Simulation summary

Within r2SCAN molecular dynamics, the recoil ejection of MoCl from the surface of initially bare Mo(110), then modified (added Cl: 1.2 per nm²) (kick along the outward normal to the group MoCl as a whole with ligands that it shared with its neighbours, which has 10 Mo-Mo and 2 Cl-Mo bonds to the surface and whose Mo lies 1.92 Å below the highest atom, 0.84 nm² cell at 0 K, one trajectory after a recoil of 9.083 eV) is found to have a magnetic moment within the MoCl's atomic spheres (at 15.28 fs) of 0.00 μB, a magnetic moment within the MoCl's atomic spheres (at 31.53 fs) of 1.30 μB, a magnetic moment within the MoCl's atomic spheres (at 46.52 fs) of 2.38 μB, a magnetic moment within the MoCl's atomic spheres (at 66.53 fs) of 3.14 μB, a magnetic moment within the MoCl's atomic spheres (at 90.99 fs) of 3.52 μB and a magnetic moment within the MoCl's atomic spheres (at 116.7 fs) of 3.77 μB.